First-principles data

r2SCAN with HSE06 band edges predicts that a Sr_Ag center in LaAg3P2S8 (space group C2/c, no. 15) (Wyckoff position 8f (0.15, 0.11, 0.77), at the chemical potential limit most favorable to the defect) has a defect formation energy ΔH_D,q (q = +1, E_F = E_V) of -0.22 eV.

r2SCAN with HSE06 band edges gives a Pd_i center in vysotskite (PdS) (defect formation energy minimized over growth conditions) (remark: further charges may be stable) a defect formation energy ΔH_D,q (q = +3, E_F = E_V) of 0.33 eV, a defect formation energy ΔH_D,q (q = +2, E_F = E_V) of 0.62 eV and a defect formation energy ΔH_D,q (q = +1, E_F = E_V) of 0.77 eV.

r2SCAN gives a Ca2Pt4Ge3Si(112) slab (space group P-4m2, no. 115) (terminated by PtGe over Ca2Pt2GeSi) an outward shift δz of outer Ge atoms with respect to mid-slab of -0.04 Å and an outward shift δz of outer Pt atoms with respect to mid-slab of -0.41 Å.

r2SCAN with HSE06 band edges gives a La_Ba center in CaFe2O4-type BaLa2O4 (defect formation energy minimized over growth conditions) (remark: further charges may be stable) a defect formation energy ΔH_D,q (q = +1, E_F = E_V) of -3.31 eV.

r2SCAN predicts that an α-PrB3O6(10-1) slab (terminated by 2 O over B) (remark: 4f levels left out) has a height of occupied surface states above the valence-band maximum (VBM) of 0.34 eV, an unoccupied surface-state position below the conduction band edge of 0.55 eV and a directionally averaged tensile surface stress of 1.8 N/m.

r2SCAN+rVV10 predicts that SrIn2NpCl8 (space group P2/m) has a volume of 27.3 Å³/atom.

r2SCAN+rVV10 predicts that the (101) surface of Sn2Se3 (space group Pnma) (ending in Sn over half a plane of Se and Se) has a surface energy γ of 0.27 J m-2.

r2SCAN gives a Gd5Ru2O12(11-2) slab (space group C2/m, no. 12) (terminated by O over RuO4) a surface energy γ of 1.03 J m-2.

r2SCAN+rVV10 with HSE06 band edges gives Ba vacancy in BaYAgSe3 (space group Cmcm) (in the growth that favours it most) (remark: further charges may be stable) a defect formation energy ΔH_D,q (q = -1, E_F = E_V) of 2.00 eV and a defect formation energy ΔH_D,q (q = -2, E_F = E_V) of 2.19 eV.

r2SCAN with HSE06 band edges gives Zr on Sc's site in Sr2ScGaS5 (space group Cmc21) (remark: further charges may be stable) an emission bandwidth at room temperature for hole capture by a center of charge 0 of 0.35 eV.

r2SCAN+rVV10 with HSE06 band edges gives a C_Sb center in wurtzite AlSb (defect formation energy minimized over growth conditions) a defect formation energy E^f for a mid-gap Fermi level of 1.39 eV.

HSE06 predicts that an O_N center in Hf3N4 (space group C2/m, no. 12) (Wyck. 4i, x/a = 0.15, y/b = 0, z/c = 0.34) (remark: further charges may be stable) has a transition level ε(0/1+) measured from the VBM of 1.89 eV and a donor ionization energy (0/1+) of 0.00 eV.

HSE06 predicts that a Va_Hg center in HgBeS2 (space group I-42d, no. 122) has a transition level ε(0/2+) measured from the VBM of 0.73 eV, a transition level ε(0/2+) measured down from the CBM of 1.77 eV, a transition level ε(2-/0) measured from the VBM of 0.85 eV and a transition level ε(2-/0) measured down from the CBM of 1.65 eV.

r2SCAN with HSE06 band edges gives vanadium on the Ta site in Ta2Pt3Se8 (space group Pbam, no. 55) a no. of unpaired electrons for defect charge 0 of 0.00 and a no. of unpaired electrons for defect charge -1 of 1.

r2SCAN+rVV10 predicts that an In2SnSe4(100) slab (space group C2/m, no. 12) (terminated by half a layer of Sn over Se) has a surface energy γ of 0.25 J m-2.

r2SCAN with HSE06 band edges gives interstitial F in alpha-KHF2 (space group I4/mcm) a zero-phonon line energy E_ZPL for capture of an electron by the defect with charge 0 of 5.94 eV, a Franck–Condon shift for electron capture at charge 0 of 2.40 eV, a ⟨ħω⟩ (e⁻ capture, initial q = 0) of 97 meV, a classical energy barrier to non-radiative electron capture by the defect in charge state 0 of 1.31 eV, a PL band maximum ħω_max for radiative capture of a CBM electron in charge state 0 of 3.54 eV and an emission linewidth at room temperature for electron capture by the 0 charge state of 1.16 eV.